β-Si3N4(0001) with 6.0 NH2 and 6.0 NH per nm², reaction N-GaMe2* + N2H4 → N-GaMe(NHNH2)* + CH4 (co-reactant's ligand exchange; following N-H* + GaMe3 → N-GaMe2* + CH4; the grafted Ga is bonded to one N and one NH2 of the surface), 1.50 nm² cell / r²SCAN+rVV10 (remark: not checked against measurements) / reactant adsorption energy (negative if bound): -0.58 eV / E_rxn (non-interacting reactants to non-interacting products): -0.67 eV / final-state energy with the by-product desorbed, referenced to the isolated reactants (best site found): -1.16 eV / energy of the adsorbed products relative to the separated reactants, prior to desorption: -0.85 eV / desorption energy of the gas-phase product: 0.18 eV
Ge(100)-(2×1), with one H on each dimer atom, etch step (*Ge)2(*GeH)Ge• + CH3Cl(g) → (*Ge)2(*GeH)GeCl + CH3(g) (the dangling bond taking Cl from CH3Cl), 1.28 nm² cell / HSE06-D3(BJ)//r²SCAN+rVV10 (remark: not checked against measurements) / reactant adsorption energy (negative if bound): -0.29 eV / E_rxn (non-interacting products minus non-interacting reactants): -0.03 eV / ΔE (separated reactants → adsorbed products): -0.09 eV / desorption energy of the gas-phase product: 0.05 eV
low-cristobalite SiO2(101) carrying 4.9 single (Q³) SiOH groups per 100 Å², reaction O-AlH2(NMe3)* + NH3 → O-AlH(NH2)(NMe3)* + H2 (co-reactant's ligand exchange; following O-H* + AlH3(NMe3) → O-AlH2(NMe3)* + H2; the grafted Al is bonded to one O of the surface), 1.63 nm² cell / RPBE//r²SCAN+rVV10 (remark: not checked against measurements) / reactant adsorption energy (negative if bound): -0.21 eV / E_rxn (non-interacting reactants to non-interacting products): -0.61 eV / energy of the adsorbed products relative to the separated reactants, prior to desorption: -0.58 eV / desorption energy of the gas-phase product: -0.04 eV
hydrogen-terminated Si(111) surface, reaction GeCl4(g) + H* → GeCl3* + HCl(g) (exchange with a surface group; the two bonds swap partners) at a surface Si atom, 1.15 nm² cell / rev-vdW-DF2//r²SCAN+rVV10 (remark: not checked against measurements) / adsorption energy before reaction (negative if bound): -0.29 eV / reaction energy with both reactants and products at infinite separation: -0.25 eV / ΔE_rxn from the separated reactants to the adsorbed products, prior to desorption: -0.47 eV / desorption energy of the gaseous product: 0.23 eV
W(110) clean surface, reaction Cu(acac)2 → Cu(acac)* + acac* (dissociative adsorption), 1.13 nm² cell / RPBE//r²SCAN+rVV10 (remark: not checked against measurements) / adsorption energy before reaction (negative if bound): -1.27 eV / best-site reaction energy, separated reactants to product (best of the sites found): -1.58 eV
monoclinic ZrO2(-111), bare, reaction Ti(NMe2)4 → Ti(NMe2)3* + NMe2* (dissociative adsorption), 1.33 nm² cell / RPBE//r²SCAN+rVV10 (remark: not checked against measurements) / reactant adsorption energy (negative if bound): 0.73 eV / ΔE_rxn (separated reactants → product): 0.58 eV / E_product − E_separated reactants at the lowest-energy site found: -0.25 eV
GaF3(01-12) surface at its five-coordinated site, ligand transfer F* + AlH(CH3)2 → H* + AlF(CH3)2, which hands H to a top Ga atom (originally bonded to 5 F), 2.01 nm² cell / r²SCAN+rVV10 (remark: not checked against measurements) / adsorption energy before reaction (negative if bound): -2.86 eV / energy of the separated products relative to the separated reactants: -0.60 eV / ΔE_rxn (separated reactants → adsorbed products, before desorption): -3.32 eV / product desorption energy: 2.72 eV
bare ZrN(100), etch step CF4(g) → CF3 (on 2 Zr) + F (on 1 Zr) (CF4 breaking its C-F bond), 1.36 nm² cell / r²SCAN+rVV10 (remark: not checked against measurements; its electronic state is in doubt) / adsorption energy before reaction (negative if bound): -0.34 eV / ΔE from the separated reactants to the product: -3.79 eV
hydroxylated α-Al2O3(0001) surface with 15.3 nm⁻² of bridging OH, reaction OH* + N2H4 → NHNH2* + H2O (surface group's replacement), 1.37 nm² cell / rev-vdW-DF2//r²SCAN+rVV10 (remark: not checked against measurements) / reactant adsorption energy (negative if bound): -0.67 eV / final-state energy with the by-product desorbed, referenced to the isolated reactants (best site found): 0.65 eV
uncovered (110) surface of TiO2 in the rutile structure, ligand transfer O* + SF4 → O-SF3* + F*, which hands F to a top Ti atom (originally bonded to 5 O), 1.15 nm² cell / r²SCAN+rVV10 (remark: not checked against measurements; sensitive to the slab's thickness) / adsorption energy before reaction (negative if bound): -0.89 eV / ΔE from the separated reactants to the product: -1.55 eV
otherwise clean GaAs(001) with the β2(2×4) reconstruction, reaction PH3(g) + Cl* → PH2* + HCl(g) (exchange with a surface group; the molecule's H atom bonds to the surface group's Cl atom, and the rest of the molecule stays on the surface) at a surface Ga atom at the trench's edge, a neighbouring As bears H, 2.55 nm² cell / HSE06-D3(BJ)//r²SCAN+rVV10 (remark: not checked against measurements) / adsorption energy before reaction (negative if bound): -1.10 eV / reaction energy with both reactants and products at infinite separation: 1.22 eV / best-site reaction energy including product desorption, from separated reactants to separated products (best of the sites found): 0.56 eV / ΔE_rxn from the separated reactants to the adsorbed products, prior to desorption: 0.60 eV / desorption energy of the gaseous product: 0.62 eV
Re(0001) clean surface, reaction N2H4 → NH2* + NH2* (dissociative adsorption), 1.05 nm² cell / rev-vdW-DF2//r²SCAN+rVV10 (remark: not checked against measurements) / adsorption energy before reaction (negative if bound): -1.54 eV / ΔE_rxn from the separated reactants to the product: -3.44 eV
clean Rh(111) surface, etch step CF4(g) → CF3 (on 1 Rh) + F (on 3 Rh) (CF4 breaking its C-F bond), 0.99 nm² cell / r²SCAN+rVV10 (remark: not checked against measurements; r2SCAN+rVV10's magnetism here may be an artefact) / adsorption energy before reaction (negative if bound): -0.27 eV / ΔE from the separated reactants to the product: -0.56 eV
otherwise H-terminated GaN(0001), reaction N2H4(g) + CH3* → N2H3* + CH4(g) (exchange with a surface group; the molecule's H atom bonds to the surface group's C atom, and the rest of the molecule stays on the surface) at a surface Ga atom, H on three top atoms in four, a neighbouring Ga bears H, 1.05 nm² cell / r²SCAN+rVV10 (remark: not checked against measurements) / adsorption energy before reaction (negative if bound): -2.34 eV / reaction energy with both reactants and products at infinite separation: -1.55 eV / ΔE_rxn from the separated reactants to the adsorbed products, prior to desorption: -1.91 eV / desorption energy of the gaseous product: 0.36 eV
a-HfO2 with 6.7 F/nm², ligand transfer F* + B(CH3)3 → CH3* + BF(CH3)2, which hands CH3 to a top Hf atom (originally bonded to 5 F and 1 O), 1.19 nm² cell / ωB97M-V//r²SCAN+rVV10 (remark: not checked against measurements; one patch of a glass that a learned potential made; the surface is metastable, as it has a lower form) / adsorption energy before reaction (negative if bound): -0.68 eV / energy of the separated products relative to the separated reactants: 0.66 eV / ΔE_rxn (separated reactants → adsorbed products, before desorption): 0.14 eV / product desorption energy: 0.52 eV
clean GaSb(110) surface, reaction H2O(g) → OH* + H* (dissociative adsorption; OH goes to the Ga atom and H to the Sb atom) at two bonded surface atoms (bare Ga and bare Sb), 1.58 nm² cell / ωB97M-V//r²SCAN+rVV10 (remark: not checked against measurements) / adsorption energy before reaction (negative if bound): -0.82 eV / ΔE_rxn from the separated reactants to the product: 0.01 eV
pristine bixbyite Y2O3(111), etch step PF3(g) → F (on 3 Y) + PF2 (on 1 O and 1 Y) (PF3 breaking its P-F bond), 1.94 nm² cell / r²SCAN+rVV10 (remark: not checked against measurements; the adsorbed state is a chemically bound adduct; the path starts from an adduct) / reactant adsorption energy (negative if bound): -1.18 eV
clean InP (111)A substrate with the (2×2) surface structure, reaction In(CH3)3(g) → In(CH3)2* + CH3* (dissociative adsorption; In(CH3)2 goes to the P atom and CH3 to the In atom) at two bonded surface atoms (bare In and bare P), 1.80 nm² cell / RPBE//r²SCAN+rVV10 (remark: not checked against measurements) / adsorption energy before reaction (negative if bound): 0.12 eV / ΔE_rxn from the separated reactants to the product: -0.51 eV
AlN(0001) with F at three quarters of a monolayer relative to the top Al layer, ligand transfer F* + BCl3 → Cl* + BFCl2, which hands Cl to a top Al atom (originally bonded to 3 N and 3 F), 1.33 nm² cell / HSE06-D3(BJ)//r²SCAN+rVV10 (remark: not checked against measurements; the polar slab has an unscreened field) / adsorption energy before reaction (negative if bound): -2.37 eV / energy of the separated products relative to the separated reactants: -0.72 eV / ΔE_rxn (separated reactants → adsorbed products, before desorption): -2.51 eV / product desorption energy: 1.78 eV
bare GaP (001) slab with a mixed-dimer 2×4 reconstruction, reaction Al(CH3)3(g) → Al(CH3)2* + CH3* (dissociative adsorption; Al(CH3)2 goes to the P atom and CH3 to the Ga atom) at the two atoms of one dimer (bare Ga and bare P), 2.36 nm² cell / r²SCAN+rVV10 (remark: not checked against measurements) / adsorption energy before reaction (negative if bound): -1.40 eV / ΔE_rxn from the separated reactants to the product: -1.36 eV
a-InGaZnO4 surface, OH coverage 6.9 nm⁻², reaction O-SiH2Cl* + H2O → O-SiH2(OH)* + HCl (co-reactant's ligand exchange; following O-H* + SiH2Cl2 → O-SiH2Cl* + HCl; the grafted Si is bonded to one O of the surface), 1.16 nm² cell / rev-vdW-DF2//r²SCAN+rVV10 (remark: not checked against measurements; one patch of a glass that a learned potential made) / adsorption energy before reaction (negative if bound): -0.68 eV / best-site reaction energy including product desorption, from separated reactants to separated products (best of the sites found): -0.11 eV
clean InN(10-10) surface, reaction Ga(CH3)3(g) → Ga(CH3)2* + CH3* (dissociative adsorption; Ga(CH3)2 goes to the N atom and CH3 to the In atom) at two top atoms that face each other across a trough (bare In and bare N), 1.61 nm² cell / HSE06-D3(BJ)//r²SCAN+rVV10 (remark: not checked against measurements) / adsorption energy before reaction (negative if bound): -2.03 eV / ΔE_rxn from the separated reactants to the product: -2.24 eV
bixbyite In2O3(111) ALD starting surface with 3.4 bridging hydroxyls (OH) per nm², reaction (O)2InMe* + H2O → (O)2In(OH)* + CH4 (co-reactant's ligand exchange; following O-H* + InMe3 → O-InMe2* + CH4 and then O-H* + O-InMe2* → (O)2InMe* + CH4; the grafted In is bonded to three O of the surface), 1.78 nm² cell / HSE06-D3(BJ)//r²SCAN+rVV10 (remark: not checked against measurements) / adsorption energy before reaction (negative if bound): -0.93 eV / reaction energy with both reactants and products at infinite separation: -0.15 eV / ΔE_rxn from the separated reactants to the adsorbed products, prior to desorption: -0.35 eV / desorption energy of the gaseous product: 0.20 eV
4H-SiC(0001) with a monolayer of H (one on each outermost Si atom), etch step (*C)SiF3 + HF(g) → *CH + SiF4(g) (HF breaking the last Si-C back bond; once the site has reacted with 2 HF), 0.98 nm² cell / HSE06-D3(BJ)//r²SCAN+rVV10 (remark: not checked against measurements; on the hexagonally stacked one of this polytype's two terraces) / reactant adsorption energy (negative if bound): -0.21 eV
uncovered (110) surface of SnO2 in the rutile structure, ligand transfer O* + PF5 → O-PF4* + F*, which hands F to a top Sn atom (originally bonded to 5 O), 1.29 nm² cell / RPBE//r²SCAN+rVV10 (remark: not checked against measurements; sensitive to the slab's thickness) / adsorption energy before reaction (negative if bound): -0.37 eV / ΔE from the separated reactants to the product: -0.56 eV
bare Si0.5Ge0.5(100) in the p(2×2) buckled-dimer reconstruction, etch step SOCl2(g) → Cl (on 1 Si) + SOCl (on 1 Ge) (SOCl2 breaking its S-Cl bond), 1.22 nm² cell / rev-vdW-DF2//r²SCAN+rVV10 (remark: not checked against measurements; one random arrangement of the alloy) / reactant adsorption energy (negative if bound): -1.00 eV / reaction energy ΔE_r (product relative to isolated reactants): -2.80 eV
hydroxylated hexagonal La2O3(0001) (10.0 OH nm⁻²), reaction O-H* + AlEt3 → O-AlEt2* + C2H6 (first ligand exchange), 1.20 nm² cell / RPBE//r²SCAN+rVV10 (remark: not checked against measurements) / adsorption energy before reaction (negative if bound): -0.83 eV / reaction energy with both reactants and products at infinite separation: -2.42 eV / best-site reaction energy including product desorption, from separated reactants to separated products (best of the sites found): -2.26 eV / ΔE_rxn from the separated reactants to the adsorbed products, prior to desorption: -2.16 eV / desorption energy of the gaseous product: -0.26 eV
(010)-oriented β-Ga2O3 with a hydroxylated surface, 5.8 terminal and 5.8 bridge-bonded OH per nm², reaction OH* + N2H4 → NHNH2* + H2O (surface group's replacement), 1.37 nm² cell / rev-vdW-DF2//r²SCAN+rVV10 (remark: not checked against measurements) / adsorption energy before reaction (negative if bound): -1.36 eV / reaction energy with both reactants and products at infinite separation: 0.66 eV / best-site reaction energy including product desorption, from separated reactants to separated products (best of the sites found): 0.08 eV / ΔE_rxn from the separated reactants to the adsorbed products, prior to desorption: -0.30 eV / desorption energy of the gaseous product: 0.95 eV
adsorbate-free AlAs(001)-c(4×4)β, reaction AsH3(g) → AsH2* + H* (dissociative adsorption) at the two atoms of one dimer (bare As and bare As), the dimer is the middle one of its block, 1.28 nm² cell / r²SCAN+rVV10 (remark: not checked against measurements) / reactant adsorption energy (negative if bound): -0.27 eV